First-principles data

CHGNet 0.3.0 (machine-learned potential) gives Hf2Co (I4/mcm) a volume of 18 Å³/atom.

r²SCAN predicts that InGaBSb3 (Cm, #8) has a volume of 27 Å³/atom.

PBEsol gives AgZn2AlS2O2 (Fmm2, #42) a volume of 16 Å³/atom.

GFN1-xTB (tight binding) predicts that TaTi3C2N2 (I4/mmm, #139) has a volume of 9 Å³/atom.